## atomic N adsorbed on bare bixbyite Y2O3(111), at an adsorbate coverage of 0.52 per square nanometre
r2SCAN+rVV10 results
min. d(N–Y), adsorbate N to surface Y: 2.35 Å
min. d(N–O), adsorbate N to surface O: 1.42 Å

## wurtzite AlN [P63mc], B on Al's site next to interstitial H, charge +1, atom: B with 3 N at 1.52 to 1.53 Å, part of the defect
r2SCAN ΔSCF results
remark: such values missed their lab check, which had only other elements
B 1s core-level binding energy shift relative to substitutional B on the Al site in charge state 0: 0.67 eV
B 1s initial-state CLS vs. B_Al (q = 0): 0.49 eV
B 1s XPS shift due to final-state effects (referenced to boron substituting for aluminum in the 0 charge state): 0.18 eV

## gaseous GeMeF2⁻, singlet, anion of: difluoro(methyl)germanium
ωB97X-D3(BJ) results
Ge–C interatomic distance: 2.024 Å
distance between the central Ge atom and a coordinating F atom: 1.841 Å
∠C–Ge–F: 94 °
∠F–Ge–F: 96 °

## a-Al₂O₃ (7.2 OH/nm²), O atom (bonded to W) of intact adsorbed WOCl4, surface concentration Γ = 0.90 nm⁻²
r2SCAN ΔSCF on r2SCAN+rVV10 geometries results
remark: not checked against measurements; one small patch, and a learned potential made the glass; the surface is metastable, as it has a lower form; a bond of the surface opens
initial-state component of the O 1s binding energy shift with respect to O bound to W in gaseous WOCl₄: -1.27 eV

## interstitially incorporated O₂ molecule in underdense amorphous InGaZnO₄ (density 5.24 g cm⁻³), site next to a void, relaxing at q = 0 to triplet O₂ with no O–metal bonds, Fermi level at the CBM, referenced to gas-phase O₂
HISS results
remark: a learned potential made the glass; not checked against measurements, and a related check on crystals missed; without dispersion; one site in one model
E_f (q = 0): 0.01 eV
E_f (q = -1): -0.22 eV
E_f (q = -2): -1.32 eV

## F on O's site in amorphous In-Zn oxide (In:Zn = 1:3), at an O site originally bonded to Zn at 1.95 Å, Zn at 1.99 Å, Zn at 2.04 Å, In at 2.08 Å
r2SCAN results
remark: a learned potential made the glass; not checked against measurements; one site in one model; may include the glass's own relaxation; the ion has left its site, so it's more like an interstitial near a neutral vacancy; in a larger cell the conduction band may take its electrons
E_c − ε(+1/-1): -0.82 eV

## In-Ga-Zn oxide (amorphous, 5:1:6 metal atomic ratio), O atom (bonded to 1 In and 3 Zn; 2.81 Å from the defect) at interstitial H (charge -1; as H on metal; nearest metals Zn at 1.9 Å, In at 2.0 Å, In at 2.2 Å, Zn at 3.2 Å and Ga at 3.3 Å)
r2SCAN results
remark: not checked against measurements; a learned potential made the glass; usually not the lowest form at this charge; without the cell's charged background, about 0.2 eV higher per unit of positive charge; with the core hole its sign may differ
ΔE_B(O 1s, initial state) with respect to the pristine-film O average: 0.18 eV
initial-state contribution to the O 1s binding energy shift, referenced to the same atom with no defect present: -0.16 eV

## first transition state in the aqueous oxidation of the Ge-Si bond of GeH(OH)2-SiH3 (a cluster model of SiGe) by H2O2, 3 further explicit waters, etchant at 1 mol/L, multistep oxidation; at this point: Si-O forms and 2 H transfers
B3LYP-D4/C-PCM results
Ge(central)–Si(leaving) bond length: 2.411 Å
absolute value of the imaginary frequency: 528 cm^-1

## a Si dangling bond (backed by two Si and one O) with added F near the interface of SiO2 on Si(001), 1.3 Å into the Si from interface 1
HSE06 results
remark: one site in one model; the site was built around H, so may be tight; a lower structure may be missing; not checked against measurements
passivation reaction energy referenced to molecular F₂ (E_F at Si mid-gap, negative = exothermic): -5.42 eV
passivation energy with HF, releasing 1/2 H₂ (negative if exothermic, Fermi level at Si midgap): -2.51 eV

## amorphous HfOF2, reaction Hf(hfac)* + F* + Hhfac(g) → Hf(hfac)2* + HF(g) at a top Hf atom (originally bonded to 6 F), 1.39 nm² cell
rev-vdW-DF2//r2SCAN+rVV10 results
remark: not checked against measurements; a state may be metastable; crowded by its periodic images; one site of one small amorphous model
ligand uptake energy (negative = exothermic): -0.12 eV

## fluorine substituting for oxygen in amorphous indium gallium zinc oxide (In:Ga:Zn = 1:1:2)
DD-PBE0 results
remark: a learned potential made the glass; not checked against measurements
site-to-site standard deviation of the oxygen vacancy filling energy (from ½F₂, charge 0 → +1, E_F at the conduction band minimum): 0.38 eV
site-to-site standard deviation of the oxygen vacancy filling energy (from ½F₂, charge +2 → +1, E_F at the conduction band minimum): 0.53 eV

## dissociative electron ionisation of an isolated CoF₂(OH) molecule giving neutral CoF(OH), F⁺ and 2 outgoing electrons
CCSD(T)//ωB97X-D3(BJ) results
remark: not checked against measurements
thermochemical threshold E_th(0 K): 20.66 eV

## a free-standing (11-20) film of 10 cation layers cut from wurtzite (P63mc) GaN, with 1 H2O taken up on each face per 29 Å² cell
one-shot HSE06 on r2SCAN+rVV10 orbitals and geometries results
remark: not checked against measurements; sensitive to the arrangement of H
ionisation energy change ΔIE from the bare film (bulk band-edge reference, two-face average): 0.86 eV

## In-Ga-Zn oxide (amorphous, 2:1:3 metal atomic ratio), O atom (of a hydroxyl; neighbours Zn at 1.98 Å (which has 4 O), Zn at 2.00 Å (4 O), Zn at 2.09 Å (4 O); H at 1.022 Å; 1.02 Å from the defect) at interstitial H (charge +1; as a hydroxyl; nearest metals Zn at 2.3 Å, Zn at 2.3 Å, Zn at 2.7 Å, Zn at 2.7 Å and Ga at 2.8 Å)
LAK on r2SCAN geometries results
remark: such values missed their lab check; a learned potential made the glass
C_Q(¹⁷O): -3.10 MHz
electric field gradient asymmetry parameter: 0.72

## cubic copper [Fm3̄m], iridium on the copper sublattice at the γ_us configuration for (111) slip by 1/6[112̄]
PBEsol on r2SCAN geometries results
remark: not checked against measurements
E_seg at the site nearest the fault plane, negative for binding: 0.007 eV
segregation energy at the lowest-energy site near the fault (negative = bound): -0.009 eV

## tetragonal Nb₄N₃ [I4/mmm], Ru interstitial (Ruᵢ)
optB86b-vdW on r2SCAN geometries results
remark: not checked against measurements
heat of solution of Ru from bulk ruthenium: 5.09 eV

## Zr_Ni substitution at the CSL Σ9 (221)[11̄0] symmetric tilt boundary in NiAl (CsCl structure), 0.74 nm² per solute atom
r2SCAN results
remark: not checked against measurements; a lower, rearranged form isn't counted
energy of the solute at its most stable segregation site minus that on a substitutional site in bulk NiAl: -1.63 eV

## CH₃NH(ads) → CH₂NH(ads) + H(ads) on Si-terminated PtSi(011) (axes b < a < c)
rev-vdW-DF2 results
remark: not checked against measurements
reaction energy for separately adsorbed reactants and products: 0.07 eV

## NaCl-type yttrium monotelluride, r2SCAN-optimized geometry
r2SCAN+SOC results
remark: without dispersion, so weakly bound layers or chains may lie too far apart; the lattice has imaginary phonons at 295 K in one or more functionals
specific Sharvin conductance, (001) plane: 0.554 ×10¹⁵ S/m²
specific Sharvin conductance, (110) plane: 0.621 ×10¹⁵ S/m²
specific Sharvin conductance, (111) plane: 0.652 ×10¹⁵ S/m²

## free-standing (210) slab of antipolar orthorhombic (Pbca) Hf₀.₅Zr₀.₅O₂ with 3 cation layers, indices in the a, b, c = 10.0, 5.2, 5.1 Å setting, Hf/Zr alternating plane by plane, adsorbate-free
r2SCAN+rVV10 results
remark: not checked against measurements; it may have no barrier to the lower form; only metastable
effective CN in cation plane 1, numbered from the surface inward and averaged over both faces: 4.9
effective CN in cation plane 2, numbered from the surface inward and averaged over both faces: 6.6

## Sr₃Ti₂O₇ in the Ruddlesden-Popper structure with lanthanum on strontium sites and scandium on titanium sites (2 La and 2 Sc in 2 formula units), lowest arrangement found, stress-free, space group P-1, the ideal Ruddlesden-Popper cell's axes a ≤ b, single domain at 0 K and fixed strain
LDA results
remark: the same calculation in r2SCAN+rVV10 missed its lab check
large-signal permittivity along a over ±1 MV/cm: 37.5
polarization change ΔP along a under an applied field of 1 MV/cm: 3.23 μC/cm2
stored energy density at 1 MV/cm along a: 1.61 J/cm³

## gaseous TaH2Cl2, name: dichlorodihydridotantalum
ωB97X-D3(BJ) results
distance between the central Ta atom and a coordinating H atom: 1.749 Å
distance between the central Ta atom and a coordinating Cl atom: 2.271 Å
∠Cl–Ta–Cl: 133 °
∠Cl–Ta–H: 104 °
∠H–Ta–H: 103 °

## Σ15 (5-12)[11-2] symmetric tilt grain boundary in bcc W
PBEsol+SOC + Landauer transport results
remark: the same calculation in r2SCAN missed its lab check
areal resistance: 1.48 fΩ m²
1 − T̄ (T̄ = mean electron transmission probability): 54.2 %
ballistic Landauer conductance per unit area: 0.3659 ×10¹⁵ S/m²

## surface reaction W(CH₃)₃_ads → W(CH₃)₂_ads + CH₃_ads on tetragonal WSi₂(112), Si termination
optB88-vdW//rev-vdW-DF2 results
remark: the same calculation in rev-vdW-DF2 missed its lab check; the saddle has no imaginary mode on a rigid slab; further bonds break past the saddle
activation energy from the adsorbed reactant: 0.31 eV